MoF6 adsorbed on the clean RuAl(110) surface, coverage 1.00 per nm², intact by rev-vdW-DF2 (remark: partly dissociated, with a bond stretched by over 18%; at best metastable, as a reacted form is lower in r2SCAN+rVV10) => shortest Mo(adsorbate)-Ru(surface) bond length 2.33 angstrom
MoF6 on clean Ru(0001), coverage 0.99 per nm², intact by rev-vdW-DF2 (remark: at best metastable, as a reacted form is lower in r2SCAN+rVV10) => shortest Mo(adsorbate)-Ru(surface) bond length 2.49 angstrom